Simulation summary

| Compound | Space group | System | Theory | Remark | E_vac − E_VBM [eV] |
|---|---|---|---|---|---|
| Ti3Sn7O20(110) | Cmmm | outermost layer 5 O, subsurface Ti2Sn3, from the bulk band edges | HSE | - | 8.9 |
| Sr2SnSbAs(10-1) | P2_1/m | outermost layer As, subsurface Sr, from the bulk band edges | HSE | - | 3.7 |
| RbNaO(001) | P4/nmm | outermost layer Rb, subsurface O, from the bulk band edges | r²SCAN | The ionisation energy lies outside the usual range, so it may be wrong | 1.6 |
| Na2Zn(OH)4(010) | P2_1/c | outermost layer H, subsurface Na, H (out of OH2), O, OH (out of OH2) and OH, from the bulk band edges | r²SCAN | - | 4.8 |
| Fe2TiSi(110) | Fm-3m | outermost layer Fe2TiSi, subsurface Fe2TiSi, from the bulk band edges | HSE | - | 4.7 |
| Gd5Y3O12(011) | I2_12_12_1 | outermost layer O, subsurface GdO, from the bulk band edges | HSE | - | 5.8 |
| AgScCr2O8·2H2O | P-1 | (001) surface, ending in half a plane of Ag over O, from the bulk band edges | r²SCAN | - | 7.0 |
| Sr3In2O6 | I4/mmm | (101) surface, ending in InO over O, from the bulk band edges | HSE | - | 5.0 |
| Cu2InAlTe4(103) | I-42m | outermost layer a half layer of Cu, subsurface Te, from the bulk band edges | HSE | - | 5.2 |
| MgBe2N2 | P-3m1 | (10-12) surface, ending in half a plane of Mg over Be, from the bulk band edges | r²SCAN | - | 3.6 |
| ZnRhF5(11-1) | C2/c | outermost layer a half layer of Rh, subsurface F, from the bulk band edges | HSE | - | 8.4 |
| Mg4MnTe4Se(210) | I-4 | outermost layer Mg, subsurface Mg2MnTe4Se, from the bulk band edges | HSE | - | 6.3 |